DFT results

r2SCAN run on Mg_i in amorphous Ru₇₂B₂₈, atom relaxed after insertion at the largest voids, unweighted mean over sites (remark: this method missed its lab check; a learned potential made the glass; other atoms move most in some hops; single hops understate the barrier to diffusion) finished: barrier of the easiest single hop = 2.04 eV
HSE06 (partly with r2SCAN force constants) + T-matrix and Boltzmann transport run on B3 AlP, B_{P}, defect conc. 1E20/cm³, zero charge, 2 unpaired e⁻, temp. 300 K, relaxation-time approx. (remark: the same calculation in r2SCAN missed its lab check; leaves out scattering by the defect's spin or reorientation; rough, as its electronic state depends on the k-points; rough, as an atom is too loosely held to be harmonic) finished: phonon frequency (below which 50% of the heat is carried) = 4.0 THz, phonon mean free path (below which 50% of the heat is carried) = 48 nm
PBEsol on r2SCAN geometries run on Cl-terminated Si(100)-(2×1) (one Cl per dimer atom), one impact of a neutral 25 eV Xe atom, straight down the normal, aimed 1.91 Å off the Si atom sitting 1.2 Å below the top and 0.14 Å off the Si atom sitting 2.5 Å below the top, slab at 0 K, at the point of strongest force on the projectile (remark: not checked against measurements; one trajectory, not a mean) finished: potential energy (relative to the slab at rest and the projectile far away) = 8.13 eV
r2SCAN+rVV10 run on isolated Sn adatom on clean wurtzite ZnO(101̄0) (remark: this method missed its lab check on metal adatoms; the adatom is metastable, as it's lower once it enters or rearranges the surface) finished: adsorption energy from the free atom (negative if bound) = -2.613 eV
r2SCAN molecular dynamics run on Si0.5Ge0.5(100)-(2×1), with one H on each dimer atom, then modified (H replaced by Cl: 3.3 per nm²), recoil ejection of SiCl from the surface, kick along the outward normal to the group SiCl as a whole, which has 3 Si-Ge bonds to the surface and whose Si lies 1.93 Å below the highest atom, 1.22 nm² cell at 0 K, one trajectory after a recoil of 8.046 eV finished: force pulling the SiCl back (at 10.31 fs) = 3.14 eV/Å, force pulling the SiCl back (at 23.69 fs) = 4.17 eV/Å, force pulling the SiCl back (at 36.5 fs) = 2.49 eV/Å, force pulling the SiCl back (at 54.1 fs) = 1.62 eV/Å, force pulling the SiCl back (at 73.9 fs) = 1.10 eV/Å, force pulling the SiCl back (at 98.1 fs) = 0.84 eV/Å
HSE06 run on alpha-Al2O3 (R-3c), La on Al's site next to interstitial O, charge +2, spin 1, about C1 symmetry, nucleus: O with 3 Al at 1.85 to 1.94 Å, 1 O at 2.10 Å and 1 La at 2.25 Å, 2.1 Å from the atom with the most spin finished: principal ¹⁷O hyperfine value (smallest in size) = -9.17 MHz, principal ¹⁷O hyperfine value (middle in size) = -11.0 MHz, principal ¹⁷O hyperfine value (largest in size) = -95.1 MHz, core-polarization part of the isotropic ¹⁷O hyperfine coupling = 24.1 MHz
rev-vdW-DF2 run on Al(EtCp)I adsorbed on Al-terminated Ni2Al3(10-11) (remark: this method missed its lab check; some starts fell apart, so it may be short-lived) finished: formation energy (against Al(s), CH4(g), HI(g) and H2(g)) = 4.03 eV
TASK run on As dangling bond (backed by two Ga and one As) with O in place of the As near the interface of Al2O3 on As-terminated GaAs(001), in the GaAs layer, 1.2 Å from its lower arsenic-terminated (001) boundary with Al₂O₃ (interface 2) (remark: one site in one model; the same calculation in HSE06 missed its lab check) finished: transition level above valence band of GaAs (-1/-2) = 0.79 eV
rev-vdW-DF2 run on SiH₄* dissociation into SiH₃* and H* on Si-terminated TaSi₂(101̄2) with 7.9 preadsorbed Br atoms per nm², 1.53 nm² surface supercell (remark: this method missed its lab check on clean surfaces' barriers; the layer has a lower arrangement that the search missed; the surface itself rearranges; the layer rearranges into a higher form than its reference, and a lower one may exist; may include a further rebuilding of the surface; getting through the layer probably has a higher barrier) finished: energy of the transition state relative to the gas-phase reactant = 0.97 eV
r2SCAN on r2SCAN+rVV10 geometries run on hydroxylated m-HfO₂(001) at a bridging OH coverage of 7.6 nm⁻², Cl atom (bonded to Hf, and to Hf of the surface) of intact adsorbed HfCl4, adsorbate coverage of 0.95 per nm² (remark: partly dissociated, with a bond stretched by over 18%) finished: Bader charge of Cl (ground state) = -0.68 e, Bader charge of Cl (with the core hole, counting its charge) = 0.03 e, adsorbate's gain of Bader electrons with the core hole (which overstates the charge transfer) = 0.19
ωB97M-V//ωB97X-D3(BJ) run on gaseous Te(OiPr)2, name: diisopropoxotellurium finished: Te 5p share of the extra electron's orbital in the relaxed anion = 90 %, O 2p share of the extra electron's orbital in the relaxed anion = 6 %, root-mean-square radius of the extra electron's orbital in the relaxed anion = 1.7 Å
DD-r2SCAN run on InGaZnO₄ (P2/m, no. 10), F_{O}-Li_{Zn} associate, no cation disorder, O site with first shell of 3 In + 1 Zn at mean distance 2.12 Å, net spin moment 2 μB in charge state +2 and 1 μB in charge state +1 (remark: such values missed their lab check) finished: vertical emission energy if radiative (electron capture at charge +2) = 2.19 eV, vertical photoionization energy (hole release from charge +2) = 1.90 eV